With r²SCAN, we obtain for NiIr (P4/mmm) an unsigned on-site spin magnetic moment (Ni, w/ SOC) of 0.37 μB.

Calculations on the actinium iron nitride AcFeN3 (C2/m) with r²SCAN yield an unsigned on-site spin magnetic moment (Fe, w/ SOC) of 1.75 μB.

Calculations on the yttrium manganese gold carbide Y2MnAuC (P4/mmm) with r²SCAN yield an unsigned on-site spin magnetic moment (Mn, w/ SOC) of 3.03 μB.

With r²SCAN, we obtain for intermetallic Fe2Pt3 (Fdd2) an unsigned on-site spin magnetic moment (Fe, w/ SOC) of 3.35 μB, an unsigned on-site spin magnetic moment (Pt, w/ SOC) of 0.40 μB and a total spin mag. moment incl. SO coupling of 7.67 μB per formula unit.

With r²SCAN+rVV10, we obtain for the strontium actinium uranium sulfide Sr2AcUS6 (P2_1/c) an unsigned on-site spin magnetic moment (U, w/ SOC) of 1.07 μB.

With r²SCAN+U, we obtain for the radium yttrium chromium oxide Ra2YCr3O8 (P4/mmm) an unsigned on-site spin magnetic moment (Cr, w/ SOC) of 2.34 μB and a total spin mag. moment incl. SO coupling of 3.35 μB per formula unit.

Calculations on Rb3Sr3IrO8 (R-3m) with r²SCAN yield an unsigned on-site spin magnetic moment (Ir, w/ SOC) of 0.83 μB and a total spin mag. moment incl. SO coupling of 1.86 μB per formula unit.

Calculations on the strontium europium neptunium oxide SrEu2NpO6 (C2/m) with r²SCAN yield an unsigned on-site spin magnetic moment (Eu, w/ SOC) of 6.39 μB and an unsigned on-site spin magnetic moment (Np, w/ SOC) of 1.52 μB.

Calculations on intermetallic Fe2Pd8Pt (Immm) with r²SCAN yield an unsigned on-site spin magnetic moment (Fe, w/ SOC) of 3.55 μB, an unsigned on-site spin magnetic moment (Pt, w/ SOC) of 0.26 μB and a total spin mag. moment incl. SO coupling of 9.50 μB per formula unit.

With r²SCAN+U+rVV10, we obtain for RbMn2PuBr8 (P-3) an unsigned on-site spin magnetic moment (Mn, w/ SOC) of 4.36 μB and an unsigned on-site spin magnetic moment (Pu, w/ SOC) of 4.65 μB.

With r²SCAN+rVV10, we obtain for the potassium cerium thorium telluride KCeThTe6 (Amm2) an unsigned on-site spin magnetic moment (Ce, w/ SOC) of 0.61 μB.

With r²SCAN+rVV10, we obtain for the potassium manganese uranium selenide K3MnU2Se6 (C2/m) an unsigned on-site spin magnetic moment (Mn, w/ SOC) of 4.51 μB and an unsigned on-site spin magnetic moment (U, w/ SOC) of 2.21 μB.